First-principles data

At the GAM level, A15-type V₃Ge shows a frequency of the lowest Γ-point optical mode (negative values denote imaginary frequencies) of 153.6 1/cm.
At the r2SCAN meta-GGA level, PtLaAs (I4₁md, #109) ((110) in-plane biaxial strain of +1.5%) shows a frequency of the lowest Γ-point optical mode (negative values denote imaginary frequencies) of 36.66 1/cm.
According to r2SCAN meta-GGA, CrMo₂TaO₆ (R3, #146) (remark: doubtful) has a frequency of the lowest Γ-point optical mode (negative values denote imaginary frequencies) of -36.16 1/cm.
According to MACE-MPA-0 (machine-learned potential), Au₄CaP₂ (R-3m, #166) has a frequency of the lowest Γ-point optical mode (negative values denote imaginary frequencies) of 24.61 1/cm.
According to DFT (PBEsol), Ga₃Mg₆Si₂Ge (C2, #5) has a frequency of the lowest Γ-point optical mode (negative values denote imaginary frequencies) of 74.46 1/cm.
According to r2SCAN+D3(BJ), ICl (Cmcm, #63) has a frequency of the lowest Γ-point optical mode (negative values denote imaginary frequencies) of 54.43 1/cm.
At the DFT (PBEsol) level, ScPt2Ga (P63/mmc) shows a frequency of the lowest Γ-point optical mode (negative values denote imaginary frequencies) of 58.82 1/cm, a phonon contribution to the basal-plane electrical resistivity at 300 K of 22.05 μΩ-cm, a phonon contribution to the c-axis resistivity at 300 K of 40.59 μΩ-cm, a λ of 0.476 and a mean free path le of conduction electrons at 300 K of 5.490 nm.
At the PET-OMat-S (machine-learned potential) level, Mo3WN4 (P-6m2) (+1.6% uniaxial strain along [11-20], other dimensions held) shows a frequency of the lowest Γ-point optical mode (negative values denote imaginary frequencies) of 122.4 1/cm.
At the DFT (PBEsol) level, PbPd₂Mn (Fm-3m, #225) ((001) in-plane biaxial strain of +1.2%) shows a frequency of the lowest Γ-point optical mode (negative values denote imaginary frequencies) of 93.69 1/cm.
According to DFT-LDA, PbAl₂Br₆ (R3, #146) has a frequency of the lowest Γ-point optical mode (negative values denote imaginary frequencies) of 27.87 1/cm.
According to PET-MAD-S 1.6+D3(BJ) (machine-learned potential), MgCd4S2Se3 (R3m) has a frequency of the lowest Γ-point optical mode (negative values denote imaginary frequencies) of 24.24 1/cm.
At the r2SCAN meta-GGA level, HfK₂Cl₂Br₄ (C2/m, #12) shows a frequency of the lowest Γ-point optical mode (negative values denote imaginary frequencies) of -27.90 1/cm, an orientationally averaged electronic relative permittivity εr,∞ of 3.023 and an isotropically averaged refractive index n(λ → ∞) of 1.739.
At the SevenNet-l3i5 (machine-learned potential) level, ZnHgMg₄Te₆ (P3m1, #156) shows a frequency of the lowest Γ-point optical mode (negative values denote imaginary frequencies) of 18.31 1/cm.
At the DFT (PBEsol) level, CoIrGe2 (Pmn21) (-1% uniaxial strain along [010]) shows a frequency of the lowest Γ-point optical mode (negative values denote imaginary frequencies) of 75.63 1/cm.
At the SevenNet-0 (machine-learned potential) level, AlInMg₅ (P4/mmm, #123) shows a frequency of the lowest Γ-point optical mode (negative values denote imaginary frequencies) of 80.22 1/cm.
According to HISS, K2TeBr4I2 (I4/m) has a frequency of the lowest Γ-point optical mode (negative values denote imaginary frequencies) of 16.73 1/cm.
According to DFT (PBEsol), γ-CuTi-type AgTi (+2.4% [100]/[001] shear strain) has a frequency of the lowest Γ-point optical mode (negative values denote imaginary frequencies) of 95.72 1/cm.
According to PET-OMat-S (machine-learned potential), AlAgTe₂ (Pmn2₁, #31) has a frequency of the lowest Γ-point optical mode (negative values denote imaginary frequencies) of 21.74 1/cm.
At the DFT (PBEsol) level, Au2SnSb (R-3m) (+0.75% biaxial strain in the (11-20) plane) shows a frequency of the lowest Γ-point optical mode (negative values denote imaginary frequencies) of 77.72 1/cm.
At the MACE-MPA-0 (machine-learned potential) level, ordered Sn₀.₃₇₅Ge₀.₃₇₅Si₀.₂₅ (P3m1, #156) shows a frequency of the lowest Γ-point optical mode (negative values denote imaginary frequencies) of 38.68 1/cm.
According to DFT (PBEsol), D022 InPd₃ has a frequency of the lowest Γ-point optical mode (negative values denote imaginary frequencies) of 138.2 1/cm.
According to rVV10, C₂INO (P-1, #2) has a frequency of the lowest Γ-point optical mode (negative values denote imaginary frequencies) of 34.30 1/cm.
At the rigid-ion Morse (force field) level, SrAl2Ge2O8 (P-3) shows a frequency of the lowest Γ-point optical mode (negative values denote imaginary frequencies) of 96.24 1/cm.
At the GFN1-xTB (tight binding) level, Sn3Ge8Pb (P3m1) shows a frequency of the lowest Γ-point optical mode (negative values denote imaginary frequencies) of 22.71 1/cm.
At the HSEsol level, GaCoLaCa (F-43m, #216) (remark: not the ground state) shows a frequency of the lowest Γ-point optical mode (negative values denote imaginary frequencies) of 87.42 1/cm.
According to r2SCAN meta-GGA, ordered Hf₀.₂Zr₀.₈ (Immm, #71) ((010) in-plane biaxial strain of +2%) has a frequency of the lowest Γ-point optical mode (negative values denote imaginary frequencies) of 74.36 1/cm.
According to GFN1-xTB (tight binding), fluorite-type NiSi₂ ((001) in-plane biaxial strain of +1%) has a frequency of the lowest Γ-point optical mode (negative values denote imaginary frequencies) of 169.1 1/cm.
At the r2SCAN meta-GGA level, ordered CsBa₀.₂₅Sr₀.₇₅Bi (I-42m, #121) ((001) in-plane biaxial strain of -1.6%) shows a frequency of the lowest Γ-point optical mode (negative values denote imaginary frequencies) of 27.57 1/cm.
At the r2SCAN meta-GGA level, Sn2GeSi (C2) (-1.2% uniaxial strain along [100]) shows a frequency of the lowest Γ-point optical mode (negative values denote imaginary frequencies) of 58.52 1/cm.
According to DFT (PBEsol), ε-TiO has a frequency of the lowest Γ-point optical mode (negative values denote imaginary frequencies) of 253.5 1/cm.
At the PET-MAD-S 1.6 (machine-learned potential) level, AlTlCl₂F₄ (C2/m, #12) shows a frequency of the lowest Γ-point optical mode (negative values denote imaginary frequencies) of 88.69 1/cm.
According to SevenNet-l3i5 (machine-learned potential), Cd2Hg3Te5 (R3m) (-3% biaxial strain in the (0001) plane) has a frequency of the lowest Γ-point optical mode (negative values denote imaginary frequencies) of 16.22 1/cm.